DFT results

AuBiK₂O₄ in P-1 / DFT-r2SCAN / theoretical VBM–CBM gap: 2.0 eV
La3BiSe3 in Pm-3m / r2SCAN+rVV10 / average volume per atom: 35 Å³/atom
antifluorite Be₂Si / DFT-r2SCAN / volumetric mass density: 2.08 g/cm^3 / E_coh: 3.84 eV/atom / density of states at the Fermi energy: 0.121 per eV per atom
BrMn₃O₄ in P4/nmm / DFT-PBE / magnetic moment per atom: 0.5 μB per atom
Ca₂FeO₄ in Pbca / r2SCAN+U (remark: the magnetic order is undecided) / largest atomic magnetic moment: 3.37 μ_B / μ_0M: 0.56 T / energy change from FM to the most stable non-FM ordering: 0.0 meV per magnetic atom
Cl₅Cr₂Cs₂F in C2 / r2SCAN+U+rVV10 / ΔE_f: -2.0 eV/atom
N₂Sn₂Sr in P-3m1 / DFT-r2SCAN / volumetric mass density: 5.96 g/cm^3 / formation energy with respect to competing phases: 121 meV/atom / E_coh: 3.85 eV/atom
Bi in I4₁/amd / r2SCAN+rVV10 / ΔE_f: 0.1 eV/atom
B₂Fe₃Nb in P6/mmm / DFT-PBE / ΔE_f: -0.3 eV/atom
LiMnSi2O6 in C2/c, element: Li / r2SCAN+U / hull distance of the fully Li-depleted structure: 91 meV/atom
stannite CdCu₂SiTe₄ in I-42m / DFT-HSE06 / theoretical minimum vertical gap between the valence and conduction bands: 1.29 eV
Li₂Sn in Fm-3m / DFT-PBE / volumetric mass density: 3.12 g/cm^3 / E_coh: 2.19 eV/atom / density of states at the Fermi energy: 0.67 per eV per atom
Co₂Si₂Zr in I4/mmm / DFT-r2SCAN / volumetric mass density: 6.63 g/cm^3 / formation energy with respect to competing phases: -57 meV/atom / E_coh: 5.64 eV/atom / density of states at the Fermi energy: 0.41 per eV per atom
Ba₃C₂N₄Te in P-3m1 / DFT-r2SCAN / ΔE_f: -1.1 eV/atom
Co₄Fe₅Sn in R-3m / DFT-r2SCAN / average volume per atom: 12 Å³/atom
As₂GdTeTh₂ in P6₃/mmc / DFT-PBE / average volume per atom: 28 Å³/atom